Simulation summary

Formula & Symmetry & Case & Theory & Remark & Result \\
\hline
zinc blende gallium monoarsenide & F$\bar{4}$3m & Mo substituting for Ga, total magnetization (μB): 1 for q = 0, 0 for q = -1 & HSE & the spin is unsure; such energies were too low in their lab check & vertical photoionization energy (electron release from charge -1) 0.18 eV; vertical emission energy if radiative (hole capture at charge -1) 1.17 eV; vertical photoionization energy (hole release from charge 0) 1.30 eV \\
β-trisilicon tetranitride & P6$_3$/m & C substituting for Si neighboring a N vacancy, N sublattice position coordinated by 3 Si atoms, mean separation 1.74 Å, total spin magnetization 1 μB (charge state -2), 0 μB (charge state -3), metastable state of the -3 defect & r²SCAN & the same atoms are lower as another defect; such energies were too low in their lab check & vertical photoionization energy (electron release from charge -3) 0.87 eV; vertical emission energy if radiative (hole capture at charge -3) 4.12 eV \\